DFT results

Crystal & Case & Theory & Remark & Transition level above valence band of 4H-SiC (0/-1) [eV] \\
\hline
C-on-Si substitutional center near the interface of SiO2 with the polar basal planes of 4H-SiC & 0.8 Å into the 4H-SiC from interface 1, the Si face, (0001), of 4H-SiC against SiO2, at a site bonded to 3 C + 1 O & DFT-r2SCAN & one site in one model; a metastable level in HSE06; the same calculation in HSE06 missed its lab check & 2.37 \\